Simulation summary

Sr₂AgIn₁₂ [P4/nbm, tetragonal] was studied in r²SCAN, where its DOS at E_F equals 0.36 per eV per atom.
Within r2SCAN+U, CuMg₂Nb₂O₈ [C2/c, monoclinic] is found to have a mean atoms-in-molecules (AIM) basin volume for Cu of 9.1 Å3, a mean atoms-in-molecules (AIM) basin volume for Mg of 4.7 Å3, a mean atoms-in-molecules (AIM) basin volume for Nb of 9.3 Å3 and a mean atoms-in-molecules (AIM) basin volume for O of 13.4 Å3.
Within r2SCAN+rVV10, WMo2Te4Se2 [P3m1] is found to have a W 5d PDOS per atom integrated over occupied states of 5.2, a mean energy of the filled tungsten 5d states measured from the valence band edge of -2.42 eV, a Mo 4d PDOS per atom integrated over occupied states of 5.3, a mean energy of the filled molybdenum 4d states measured from the valence band edge of -2.79 eV, a Te 5s PDOS per atom integrated over occupied states of 1.8 and a mean energy of the filled tellurium 5s states measured from the valence band edge of -11.38 eV.
Within r2SCAN+rVV10, Tl₄MgCl₆ [R3̄c, rhombohedral] is found to have a mean atoms-in-molecules (AIM) basin volume for Tl of 31.5 Å3, a mean atoms-in-molecules (AIM) basin volume for Mg of 5.5 Å3 and a mean atoms-in-molecules (AIM) basin volume for Cl of 30.1 Å3.